formula & space group & system & theory & net moment [μB/atom] \\
\hline
trigonal intermetallic MnNi$_2$Co & #156 & - & r²SCAN & 1.5 \\
monoclinic intermetallic Co$_3$NiCu$_4$ & #5 & - & GGA-PBEsol & 0.6 \\
delafossite AgCrO$_2$ & - & - & WC & 0.8 \\
hexagonal intermetallic Fe$_7$Al$_2$Ga$_2$ & #187 & - & GGA-PBEsol & 1.3 \\
W2CoAl5 & P4/mmm & - & r²SCAN & 0.2 \\
tetragonal strontium titanium chromium oxide (Sr$_2$TiCrO$_6$) & #123 & - & HSE & 0.2 \\
trigonal VWS3Se & P3m1, no. 156 & +1% axial strain in the [11-20] direction & PBE+D3(BJ) & 0.1 \\
VCrSe2 & C2/m & +2% biaxial strain in the (001) plane & SCAN & 0.0 \\
Nb7Fe6 & R-3m & - & GGA-PBE & 0.5 \\
monoclinic KCrAs$_2$O$_7$ & #5 & - & GGA-PBE & 0.3 \\
rhombohedral intermetallic Zr$_3$Mn$_3$Bi$_2$ & #155 & FM state & r²SCAN & 1.0 \\
trigonal intermetallic Co$_3$Ni$_2$Ag & #164 & in the Co$_3$Ni$_2$Cu lattice & PW91 & 1.0 \\